GeSe (#72) | rev-vdW-DF2 | E_form: -0.1 eV per atom [experiment: GeSe (Pnma): formation enthalpy = -50.3 kJ/mol, or -0.26066 eV/atom (298.15 K)]
AgAlSSe (#160) | revPBE+D3(BJ) | E_form: -0.5 eV per atom
ordered In0.375Ga0.625N (#156) | PET-MAD-S 1.6 (machine-learned potential) | E_form: -0.4 eV per atom
PbSnPAs (R3m) | PBE+D3(BJ) | E_form: 0.1 eV per atom
ordered Ge0.9Si0.1 (#160) | LDA | E_form: 0.0 eV per atom
Co2NCl (#156) | PBEsol | E_form: 0.0 eV per atom
HfTi2SiO8 (#10) | SevenNet-l3i5 (machine-learned potential) | E_form: -3.0 eV per atom
CaCeCoO4 (#39) | PBEsol (remark: doubtful: it includes the strain energy of another functional's geometry) | E_form: -2.5 eV per atom
PbCaZr2O6 (#123) | PBEsol | E_form: -2.8 eV per atom
half-Heusler YPtBi | LDA | E_form: -1.1 eV per atom
Cu5NiSn2 (#25) | PBEsol | E_form: -0.1 eV per atom
Ge4Se3S (Pc) | PET-MAD-S 1.6 (machine-learned potential) (remark: doubtful: it includes the strain energy of another functional's geometry) | E_form: -0.2 eV per atom
TaWO4 (#65) | LAK (remark: doubtful: it includes the strain energy of another functional's geometry) | E_form: -2.4 eV per atom
InTe, sheet | PET-OMat-S (machine-learned potential) | E_form: -0.4 eV per atom
PbGe2Se3 (#71) | r2SCAN (remark: doubtful: it includes the strain energy of another functional's geometry) | E_form: -0.3 eV per atom
AgNaF2 (#166) | PBEsol | E_form: -1.8 eV per atom